We ran PBEsol0 on trigonal ordered Cd0.5Zn0.5O (P3m1) (biaxially strained by -1.5% in the (0001) plane) and found that its theoretical E_g^dir is 2.037 eV.

When Rb3CsCl3I (Pm-3m) (+2% uniaxial strain along [110]) is calculated with LDA, the theoretical E_g^dir is 4.355 eV.